DFT results

At the GGA-PBEsol level, Zr₂MoAu (space group P4/mmm) (remark: without LO-TO splitting) shows a top zone-centre optical mode of 228 1/cm. At the HSE level, AgCu (space group R-3m) (remark: without LO-TO splitting) shows a top zone-centre optical mode of 198 1/cm. According to HISS+SOC, CsIBr₆ (space group R-3m) (in the CsICl₆ lattice) has a calculated direct gap E_g,dir of 1.320 eV. At the GAM level, MgZn3Se3Te (space group Amm2) (+1.5% biaxial strain in the (001) plane) shows a strain-induced change in total energy of 2.039 meV atom⁻¹ and a mean in-plane normal stress in the tension-positive convention of 0.863 GPa. At the HSE level, tetragonal strontium hafnate (space group I4/mcm) (under biaxial strain of +1.5% in the (100) plane) shows a calculated E_g of 5.50 eV. In experiments on unstrained SrHfO3 (cubic perovskite, Pm-3m), the band gap is 6.1 eV. According to HSE, YCuTl₅ (space group P4/mmm) (in the YCuIn₅ lattice) has a minimum optical phonon frequency ω_min at the Γ point (imaginary modes negative) of 48.59 1/cm. According to SevenNet-l3i5 (machine-learned potential), Hf₂CB (space group I4₁/amd) (remark: without LO-TO splitting) has a top zone-centre optical mode of 541 1/cm. According to r²SCAN, SnAlSe (space group P4/nmm) (remark: doubtful: it relaxed to a cell whose proportions differ from the given one's by over 8%; without LO-TO splitting) has a top zone-centre optical mode of 208 1/cm. According to SCAN+rVV10, Mg₄SO₃ (space group Amm2) has a volume of 14.4 Å³/atom. At the GGA-PBEsol level, L21 TiCu₂Al ([110] axis strained uniaxially by -1.5%) shows an electronic DOS in a window of about ±0.2 eV centered on the Fermi energy of 0.420 states/eV per atom, a ⟨v_F⟩ of 4.965 10⁵ m/s, a strain-induced change in total energy of 1.243 meV atom⁻¹ and a stress along the uniaxial loading direction (positive for tension) of -2.256 GPa. According to r²SCAN, Au₂In₂BiSb (space group P-4m2) (under biaxial strain of +3% in the (001) plane) has an a-axis lattice constant of 4.922 Å, a unit-cell parameter c of 6.543 Å, a density of 9.996 g/cm3, an average nearest-neighbor distance of 2.929 Å, a smallest first-neighbour distance of antimony of 3.044 Å and a longest Sb–neighbour distance in the first coordination sphere of 3.481 Å. According to HSE, V6IrAu (space group Pm-3) has an electronic DOS in a window of about ±0.2 eV centered on the Fermi energy of 0.854 states/eV per atom, a G_H of 114.7 GPa, a Hill-averaged Young's modulus of 295.8 GPa, an elastic modulus C11 of 455.4 GPa, an elastic modulus C12 of 124.5 GPa and an elastic modulus C44 of 89.36 GPa.